Simulation summary

According to r²SCAN+rVV10, La<sub>3</sub>Sb<sub>3</sub>N (C2/m) has an orbital-resolved DOS at E<sub>F</sub> for La 5d (eV⁻¹ per La atom) of 0.23, an orbital-resolved DOS at E<sub>F</sub> for La 4f (eV⁻¹ per La atom) of 0.045, an orbital-resolved DOS at E<sub>F</sub> for Sb 5s (eV⁻¹ per Sb atom) of 0.025, an orbital-resolved DOS at E<sub>F</sub> for Sb 5p (eV⁻¹ per Sb atom) of 0.32 and an orbital-resolved DOS at E<sub>F</sub> for N 2p (eV⁻¹ per N atom) of 0.035.